Simulation summary

## LuBiO2 (R-3m), at 300 K
r2SCAN results
ω at 50% κ_ph accumulation: 67 1/cm
ω at 90% κ_ph accumulation: 263 1/cm

## LiFeP (P4/nmm, No. 129)
r2SCAN results
total magnetic moment per atom: 0.00 Bohr magnetons per atom